DFT results

1. BaZnGe [P6_3/mmc]: LDA formation energy per atom -0.5 eV atom⁻¹
2. ordered In0.5Al0.5P0.5Sb0.5 [R3m]: SevenNet-0 (machine-learned potential) formation energy per atom -0.2 eV atom⁻¹
3. ordered Na0.5Li1.5Te [P-4m2]: PBEsol+D3 formation energy per atom -1.0 eV atom⁻¹
4. RbBa2TaO5 [Immm]: mBEEF formation energy per atom -2.9 eV atom⁻¹